Calculated properties

free-standing HfO$_{2}$ slab (parent phase: polar orthorhombic Pca21, orientation: (101), cation layers: 8), polar axis c, at -3% biaxial strain, with 1 × (OH⁻ added on the positive face and H⁺ added on the negative face) per 34 Å² cell
functional: r2SCAN on r2SCAN+rVV10 geometries
remark: not checked against measurements; rough, as the bare film leaves this phase
energy change from the bare film (per pair of charges put on the faces, taking up H2O, negative if favorable): -2.647 eV